With DFT (r2SCAN), we obtain for Rh3Pt4 intermetallic (Immm, no. 71) ([001] axis strained uniaxially by +1.2%) a density of states within about 0.2 eV of the Fermi level of 1.733 states/eV per atom, an energy relative to the unstrained cell of 1.696 meV/atom and a uniaxial stress, positive in tension of 2.858 GPa.
Calculations on the strontium cadmium copper arsenide SrCdCu2As2 (P-3m1, no. 164) with rMS-RPBEl yield a density of states within about 0.2 eV of the Fermi level of 0.125 states/eV per atom.
With optB88-vdW, we obtain for TaRh2Al intermetallic (P4/mmm, no. 123) ([110] axis strained uniaxially by -2%) a density of states within about 0.2 eV of the Fermi level of 0.498 states/eV per atom and a mean Fermi velocity of 6.027 10⁵ m/s.
Calculations on CaMg2Ge2 (I4/mmm) (on the lattice of BaMg2Ge2) with DFT (r2SCAN) yield a density of states within about 0.2 eV of the Fermi level of 0.262 states/eV per atom.
Calculations on the yttrium titanium germanide YTiGe (P4/nmm, no. 129) with DFT-PBEsol yield a density of states within about 0.2 eV of the Fermi level of 1.071 states/eV per atom, a shear modulus (Hill average) of 50.98 GPa, a Young's modulus (Hill average) of 129.5 GPa, an elastic constant C11 of 144.4 GPa, an elastic constant C12 of 85.95 GPa and an elastic constant C13 of 55.02 GPa.
Calculations on TaCo2 intermetallic (Fd-3m, no. 227) with DFT (r2SCAN) yield a density of states within about 0.2 eV of the Fermi level of 0.809 states/eV per atom, a spin polarisation near the Fermi level of 18.29 % and a largest spin moment on one atom of 1.391 μB.
With MS1, we obtain for Ti3Cu2Ga3 intermetallic (P-62m, no. 189) a density of states within about 0.2 eV of the Fermi level of 0.699 states/eV per atom.
With DFT (LDA), we obtain for CdZr3O (Cmcm) a density of states within about 0.2 eV of the Fermi level of 0.711 states/eV per atom.
Calculations on Sr2AgPd3Al4 intermetallic (P-4m2, no. 115) with DFT (r2SCAN) yield a density of states within about 0.2 eV of the Fermi level of 0.531 states/eV per atom.
With revTPSS, we obtain for TiWAl6 (C2/m) a density of states within about 0.2 eV of the Fermi level of 0.230 states/eV per atom.
With hybrid DFT (HSE06), we obtain for IrCoRhAl4 intermetallic (Amm2, no. 38) (+1% biaxial strain parallel to (001)) a density of states within about 0.2 eV of the Fermi level of 0.286 states/eV per atom, an energy relative to the unstrained cell of 3.199 meV/atom and a mean in-plane stress, positive in tension of 3.440 GPa.
With LDA+SOC, we obtain for VTe2 (vanadium ditelluride) (P63mc, no. 186) a density of states within about 0.2 eV of the Fermi level of 0.826 states/eV per atom, a largest spin moment on one atom of 0.633 μB and a largest orbital moment on one atom, in size of 0.007 μB.
Calculations on HfPt2Se5Te (P3m1, no. 156) with DFT (r2SCAN) (remark: doubtful: the average over energy may be far from the value at the Fermi level itself, and can even change the other way) yield a density of states within about 0.2 eV of the Fermi level of 0.101 states/eV per atom.
With WC, we obtain for VCrFe (P4/nmm) a density of states within about 0.2 eV of the Fermi level of 0.677 states/eV per atom, a spin polarisation near the Fermi level of -0.40 % and a largest spin moment on one atom of 1.760 μB.
With OFR2, we obtain for Ag3CuAl2 (Amm2) (on the lattice of Ag3CuIn2) a density of states within about 0.2 eV of the Fermi level of 0.282 states/eV per atom.
Calculations on YNiPb intermetallic (P63/mmc, no. 194) with HSE12s+SOC yield a density of states within about 0.2 eV of the Fermi level of 0.521 states/eV per atom.
Calculations on NbGeO4 (I-4, no. 82) (same cell size and shape as VGeO4) with DFT (r2SCAN) yield a density of states within about 0.2 eV of the Fermi level of 0.496 states/eV per atom, an elastic constant C11 of 17.09 GPa, an elastic constant C12 of 17.88 GPa, an elastic constant C13 of 25.14 GPa, an elastic constant C33 of 35.70 GPa and an elastic constant C44 of -4.46 GPa.
With DFT (r2SCAN), we obtain for Sc6Si2BC (C2/m, no. 12) a density of states within about 0.2 eV of the Fermi level of 0.707 states/eV per atom.
Calculations on the niobium vanadium bromide NbVBr6 (Fm-3m, no. 225) with DFT (LDA) yield a density of states within about 0.2 eV of the Fermi level of 0.789 states/eV per atom, a spin polarisation near the Fermi level of -13.89 % and a largest spin moment on one atom of 2.262 μB.
With DFT-PBEsol, we obtain for Co2Ag3Ir3 intermetallic (Amm2, no. 38) a density of states within about 0.2 eV of the Fermi level of 1.202 states/eV per atom, a spin polarisation near the Fermi level of -14.58 % and a largest spin moment on one atom of 1.328 μB.
With DFT-PBEsol, we obtain for ZrRh6Ga (P4/mmm) a density of states within about 0.2 eV of the Fermi level of 0.806 states/eV per atom.
Calculations on MnCoPt2Ni2 intermetallic (P2/m, no. 10) with BLYP yield a density of states within about 0.2 eV of the Fermi level of 1.171 states/eV per atom, a spin polarisation near the Fermi level of 0.06 % and a largest spin moment on one atom of 3.191 μB.
Calculations on Ni3Au4 intermetallic (I4/mmm, no. 139) ([100] axis strained uniaxially by -2.4%) with DFT (r2SCAN) yield a density of states within about 0.2 eV of the Fermi level of 0.731 states/eV per atom, a spin polarisation near the Fermi level of -28.28 % and a largest spin moment on one atom of 0.697 μB.
Calculations on A15 trimolybdenum silicide (Pm-3n, no. 223) (+3% biaxial strain parallel to (001)) with DFT (LDA) yield a density of states within about 0.2 eV of the Fermi level of 0.533 states/eV per atom.